PBE0-D3(BJ)//ωB97X-D3(BJ) predicts that the reactant complex of the gas-phase reaction Mo(MeCp)(CO)(NO) + Si(CH3)(OSiH3)3 → Mo(Si(OSiH3)3)(MeCp)(CH3)(CO)(NO) (singlet; second reactant: a molecular model of a methyl; surface modeled: a low-k organosilicate) (remark: not checked against measurements) has an enthalpy minus the summed enthalpies of the isolated reactants, all at 298 K of -178.8 kJ/mol.

r2SCAN-D4//ωB97X-D3(BJ) gives the encounter complex in the gas-phase protolytic reaction of PtF6 with CH3SH yielding Pt(CH3S)F5 and HF (multiplicity = 3) (remark: not checked against measurements; strong spin-orbit coupling is left out) an enthalpy minus the summed enthalpies of the isolated reactants, all at 298 K of -149.3 kJ/mol.